First-principles data

compound & symmetry & case & method & N(E) within ~0.4 eV of EF [states/eV per atom] \\
\hline
AlB2-type ScB₂ & P6/mmm & Pb incorporated on the Sc sublattice (PbSc), 1-in-8 replacement & LAK & 0.292 \\
La₃B₂N₄ & Immm & F incorporated on the N sublattice (FN), 1-in-16 replacement & r2SCAN meta-GGA & 0.160 \\
Ta₂Ru & Cmcm & neutral Ru-on-Ta antisite defect (RuTa) (next to 6 Ru and 8 Ta), simulation box of 36 atoms & HSE06 hybrid DFT & 0.469 \\
AgCuIn₄ & Cccm & neutral Ag-on-Cu antisite defect (AgCu), simulation box of 36 atoms & HSE03 & 0.318 \\
Ba₂Ag₃ZnAl₄ & P4̄m2 & neutral Zn-on-Al antisite defect (ZnAl) (site 2 of 3), simulation box of 40 atoms & r²SCAN+SOC & 0.582 \\
Ti2Zn5Sn & Pbam & Ag substituting for Zn (site 3 of 3), 1 in 20 & HSE06 hybrid DFT & 0.363 \\
ScTiIr & P31m & W substituting for Ti, 1 in 9 & r2SCAN meta-GGA & 0.927 \\
Co₂PtNi₂Al₃ & Cmmm & - & r2SCAN meta-GGA & 0.791 \\